DFT results

## PtTa3 in Pm-3n
SG4 results
formation energy: -0.42 eV/atom

## V3Zr3SiAs2 in P-62m
r2SCAN meta-GGA results
formation energy: -0.92 eV/atom

## ordered GaAlTe2.5Se0.5 in P1
DFT (PBEsol) results
formation energy: -0.37 eV/atom

## GaAuTiSc in P4mm
MACE-MPA-0 (machine-learned potential) results
formation energy: -0.53 eV/atom

## Pt2HfS2Se4 in P3m1
r2SCAN+D3(BJ) results
formation energy: -0.87 eV/atom

## W2CSe2 in R-3m
rev-vdW-DF2 results
formation energy: -0.20 eV/atom

## In2Sc2C in R-3m
HSE06 hybrid DFT results
remark: doubtful: it includes the strain energy of another functional's geometry
formation energy: -0.55 eV/atom

## PdRuHf2 in P4/mmm
MS-PBEl results
remark: doubtful: it includes the strain energy of another functional's geometry
formation energy: -0.74 eV/atom

## Co4Al5Si3 in P-43m
DFT-LDA results
formation energy: -0.46 eV/atom

## CuBa2O3 in Immm
HSE06 hybrid DFT results
formation energy: -1.94 eV/atom

## MgAg2SnS4 in I-42m
vdW-DF2 results
formation energy: -0.75 eV/atom

## TlHg2AgSe2S2 in Cm
r2SCAN+SOC results
formation energy: -0.23 eV/atom